{"compound": "a-InGaZnO (In:Ga:Zn = 2:1:1)", "system": "O atom (bonded to 3 In and 1 Ga; 2.96 Å from the defect) at an O vacancy holding two H (charge +2; as one H on metal and a hydroxyl; the missing O was bonded to 3 In and 1 Zn; nearest metals Zn at 1.8 Å, In at 2.1 Å, In at 2.4 Å, In at 2.4 Å and Ga at 3.8 Å)", "method": "r²SCAN", "remark": "such values missed their lab check; a learned potential made the glass", "C_Q (e²qQ/h) of ¹⁷O [MHz]": -2.32, "electric-field-gradient (EFG) asymmetry η": 0.48}
{"compound": "a-InGaZnO (In:Ga:Zn = 10:1:1)", "system": "O atom (bonded to 2 In, 1 Ga and 1 Zn at 1.83 to 2.33 Å), quenched structure 2, no defects", "method": "r²SCAN with semicore states", "remark": "such values missed their lab check; a learned potential made the glass", "C_Q (e²qQ/h) of ¹⁷O [MHz]": 3.44}
{"compound": "amorphous form of In2O3", "system": "O atom (bonded to 4 In at 2.10 to 2.23 Å) (the higher in coupling of 2 such), quenched structure 2, no defects", "method": "LAK on r²SCAN geometries", "remark": "such values missed their lab check; a learned potential made the glass", "C_Q (e²qQ/h) of ¹⁷O [MHz]": 2.20}
{"compound": "a-InGaZnO (In:Ga:Zn = 1:1:2)", "system": "O atom (bonded to 1 In, 1 Ga and 1 Zn; 3.10 Å from the defect) at an O vacancy (charge +2; the missing O was bonded to 1 Ga and 2 Zn; nearest metals Zn at 1.9 Å, Zn at 2.1 Å, Ga at 2.6 Å, Ga at 3.1 Å and Zn at 3.2 Å)", "method": "LAK on r²SCAN geometries", "remark": "such values missed their lab check; a learned potential made the glass", "C_Q (e²qQ/h) of ¹⁷O [MHz]": 4.17}
{"compound": "a-InGaZnO (In:Ga:Zn = 3:2:1)", "system": "O atom (bonded to 2 In and 1 Zn at 1.89 to 2.11 Å), quenched structure 2, no defects", "method": "r²SCAN with semicore states", "remark": "such values missed their lab check; a learned potential made the glass", "C_Q (e²qQ/h) of ¹⁷O [MHz]": 6.30}
{"compound": "amorphous InGaZnO4 of low density (4.75 g/cm³)", "system": "O atom (bonded to 3 In; 3.45 Å from the defect) at interstitial H (charge -1; as H on metal; nearest metals Ga at 1.6 Å, In at 2.2 Å, Zn at 3.5 Å, Zn at 3.8 Å and In at 4.0 Å)", "method": "LAK on r²SCAN geometries", "remark": "such values missed their lab check; a learned potential made the glass; usually not the lowest form at this charge", "C_Q (e²qQ/h) of ¹⁷O [MHz]": 3.49}
{"compound": "gallium zinc oxide (amorphous, 1 Ga per 5 Zn)", "system": "O atom (bonded to 4 Zn; 3.46 Å from the defect) at an O vacancy holding two H (charge +2; as one H on metal and a hydroxyl; the missing O was bonded to 4 Zn; nearest metals Zn at 2.1 Å, Zn at 2.2 Å, Zn at 2.3 Å, Zn at 2.8 Å and Zn at 3.7 Å)", "method": "LAK on r²SCAN geometries", "remark": "such values missed their lab check; a learned potential made the glass", "C_Q (e²qQ/h) of ¹⁷O [MHz]": 1.73}
{"compound": "indium zinc oxide (amorphous, 5 In per 1 Zn)", "system": "O atom (bonded to 3 In at 2.02 to 2.18 Å), quenched structure 1, no defects", "method": "HSE06 on r²SCAN geometries", "remark": "such values missed their lab check; a learned potential made the glass", "C_Q (e²qQ/h) of ¹⁷O [MHz]": 4.93}
{"compound": "a-InGaZnO (In:Ga:Zn = 1:3:2)", "system": "O atom (bonded to 2 In and 1 Ga; 2.79 Å from the defect) at an O vacancy holding two H (charge +2; as one H on metal and a hydroxyl; the missing O was bonded to 1 In, 1 Ga and 2 Zn; nearest metals Ga at 1.7 Å, Zn at 2.1 Å, Zn at 2.3 Å, In at 2.8 Å and Ga at 3.5 Å)", "method": "r²SCAN", "remark": "such values missed their lab check; a learned potential made the glass", "C_Q (e²qQ/h) of ¹⁷O [MHz]": 5.37, "electric-field-gradient (EFG) asymmetry η": 0.20}
{"compound": "a-InGaZnO (In:Ga:Zn = 2:1:3)", "system": "O atom (bonded to 2 In, 1 Ga and 1 Zn at 2.02 to 2.25 Å), quenched structure 2, no defects", "method": "LAK on r²SCAN geometries", "remark": "such values missed their lab check; a learned potential made the glass", "C_Q (e²qQ/h) of ¹⁷O [MHz]": -1.85}
{"compound": "amorphous form of Ga2O3", "system": "O atom (bonded to 3 Ga at 1.83 to 2.07 Å), quenched structure 1, no defects", "method": "r²SCAN with semicore states", "remark": "such values missed their lab check; a learned potential made the glass", "C_Q (e²qQ/h) of ¹⁷O [MHz]": 6.84}
{"compound": "a-InGaZnO (In:Ga:Zn = 2:2:1)", "system": "O atom (of a hydroxyl; neighbours Ga at 1.96 Å (which has 5 O), In at 2.37 Å (5 O), In at 2.40 Å (6 O); H at 0.976 Å; 0.98 Å from the defect) at interstitial H (charge +1; as a hydroxyl; nearest metals Ga at 2.4 Å, In at 2.6 Å, In at 2.7 Å, In at 3.0 Å and Ga at 3.3 Å)", "method": "r²SCAN", "remark": "such values missed their lab check; a learned potential made the glass; includes a lasting rearrangement of the glass", "C_Q (e²qQ/h) of ¹⁷O [MHz]": 5.42, "electric-field-gradient (EFG) asymmetry η": 0.78}
{"compound": "a-InGaZnO (In:Ga:Zn = 1:4:1)", "system": "O atom (bonded to 2 In and 1 Ga at 1.87 to 2.08 Å), quenched structure 2, no defects", "method": "r²SCAN with semicore states", "remark": "such values missed their lab check; a learned potential made the glass", "C_Q (e²qQ/h) of ¹⁷O [MHz]": 4.48}
{"compound": "indium zinc oxide (amorphous, 2 In per 1 Zn)", "system": "O atom (bonded to 2 In and 2 Zn at 1.96 to 2.20 Å), quenched structure 1, no defects", "method": "r²SCAN", "remark": "such values missed their lab check; a learned potential made the glass", "C_Q (e²qQ/h) of ¹⁷O [MHz]": -0.80, "electric-field-gradient (EFG) asymmetry η": 0.24}
{"compound": "indium gallium oxide (amorphous, 3 In per 1 Ga)", "system": "O atom (bonded to 3 In and 1 Ga; 2.93 Å from the defect) at an O vacancy (charge 0; the missing O was bonded to 1 In and 2 Ga; nearest metals Ga at 1.6 Å, Ga at 1.9 Å, In at 2.0 Å, Ga at 3.2 Å and In at 3.2 Å)", "method": "HSE06 on r²SCAN geometries", "remark": "such values missed their lab check; a learned potential made the glass", "C_Q (e²qQ/h) of ¹⁷O [MHz]": -2.61}
{"compound": "indium zinc oxide (amorphous, 1 In per 3 Zn)", "system": "O atom (bonded to 1 In and 3 Zn; 3.09 Å from the defect) at an O vacancy holding one H (charge +1; as H on metal; the missing O was bonded to 4 Zn; nearest metals Zn at 1.7 Å, Zn at 2.0 Å, Zn at 2.4 Å, Zn at 2.6 Å and Zn at 3.4 Å)", "method": "LAK on r²SCAN geometries", "remark": "such values missed their lab check; a learned potential made the glass; includes a lasting rearrangement of the glass", "C_Q (e²qQ/h) of ¹⁷O [MHz]": -2.27}
{"compound": "a-InGaZnO (In:Ga:Zn = 3:1:1)", "system": "O atom (bonded to 3 In; 2.90 Å from the defect) at interstitial H (charge +1; as a hydroxyl; nearest metals In at 2.6 Å, In at 2.7 Å, In at 2.8 Å, Ga at 2.8 Å and In at 3.0 Å)", "method": "HSE06 on r²SCAN geometries", "remark": "such values missed their lab check; a learned potential made the glass", "C_Q (e²qQ/h) of ¹⁷O [MHz]": 5.87}
{"compound": "a-InGaZnO (In:Ga:Zn = 4:2:3)", "system": "O atom (bonded to 1 In and 2 Ga at 1.84 to 2.09 Å), quenched structure 6, no defects", "method": "r²SCAN", "remark": "such values missed their lab check; a learned potential made the glass", "C_Q (e²qQ/h) of ¹⁷O [MHz]": 5.22, "electric-field-gradient (EFG) asymmetry η": 0.35}
{"compound": "a-InGaZnO (In:Ga:Zn = 2:3:1)", "system": "O atom (bonded to 3 In and 1 Ga; 2.88 Å from the defect) at interstitial H (charge -1; as a hydroxyl; nearest metals Ga at 2.3 Å, Ga at 2.4 Å, Ga at 2.5 Å, In at 2.5 Å and In at 2.8 Å)", "method": "LAK on r²SCAN geometries", "remark": "such values missed their lab check; a learned potential made the glass; it may ionize in a larger cell; metals trap two of the electrons, and in HSE06 such forms are almost never as stable as charge +1; the sign means little, as η is near 1", "C_Q (e²qQ/h) of ¹⁷O [MHz]": -2.72}
{"compound": "gallium zinc oxide (amorphous, 1 Ga per 2 Zn)", "system": "O atom (bonded to 1 Ga and 2 Zn; to 1 Ga and 3 Zn without the defect; 2.76 Å from the defect) at interstitial H (charge -1; as a hydroxyl; nearest metals Ga at 2.4 Å, Zn at 2.5 Å, Zn at 2.5 Å, Zn at 2.6 Å and Zn at 3.0 Å)", "method": "r²SCAN", "remark": "such values missed their lab check; a learned potential made the glass; it may ionize in a larger cell; metals trap two of the electrons, and in HSE06 such forms are almost never as stable as charge +1", "C_Q (e²qQ/h) of ¹⁷O [MHz]": 3.81, "electric-field-gradient (EFG) asymmetry η": 0.25}
{"compound": "indium gallium oxide (amorphous, 1 In per 5 Ga)", "system": "O atom (bonded to 1 In and 2 Ga; 3.58 Å from the defect) at interstitial H (charge -1; as a hydroxyl; nearest metals Ga at 2.3 Å, Ga at 2.4 Å, In at 2.6 Å, Ga at 2.8 Å and Ga at 3.0 Å)", "method": "HSE06 on r²SCAN geometries", "remark": "such values missed their lab check; a learned potential made the glass; metals trap two of the electrons, and in HSE06 such forms are almost never as stable as charge +1", "C_Q (e²qQ/h) of ¹⁷O [MHz]": 3.84}
{"compound": "amorphous In-Ga-Zn oxide (In:Ga:Zn = 1:3:6)", "system": "O atom (bonded to 4 Zn; 3.02 Å from the defect) at interstitial H (charge -1; as a hydroxyl; nearest metals Zn at 2.5 Å, Zn at 2.6 Å, In at 2.7 Å, Ga at 3.0 Å and Zn at 3.0 Å)", "method": "LAK on r²SCAN geometries", "remark": "such values missed their lab check; a learned potential made the glass; it may ionize in a larger cell; metals trap two of the electrons, and in HSE06 such forms are almost never as stable as charge +1; includes a lasting rearrangement of the glass", "C_Q (e²qQ/h) of ¹⁷O [MHz]": -2.94}
{"compound": "amorphous In-Ga-Zn oxide (In:Ga:Zn = 3:1:2)", "system": "O atom (bonded to 2 In and 1 Zn; to 2 In, 1 Ga and 1 Zn without the defect; 2.02 Å from the defect) at an O vacancy (charge +2; the missing O was bonded to 3 In and 1 Zn; nearest metals Zn at 1.9 Å, In at 2.3 Å, In at 2.4 Å, In at 2.6 Å and In at 3.4 Å)", "method": "LAK on r²SCAN geometries", "remark": "such values missed their lab check; a learned potential made the glass; includes a lasting rearrangement of the glass; the sign means little, as η is near 1", "C_Q (e²qQ/h) of ¹⁷O [MHz]": -3.60}
{"compound": "gallium zinc oxide (amorphous, 5 Ga per 1 Zn)", "system": "O atom (bonded to 3 Ga; 3.36 Å from the defect) at interstitial H (charge +1; as a hydroxyl; nearest metals Ga at 2.3 Å, Ga at 2.4 Å, Zn at 2.4 Å, Ga at 2.7 Å and Ga at 2.8 Å)", "method": "r²SCAN", "remark": "such values missed their lab check; a learned potential made the glass", "C_Q (e²qQ/h) of ¹⁷O [MHz]": 3.38, "electric-field-gradient (EFG) asymmetry η": 0.37}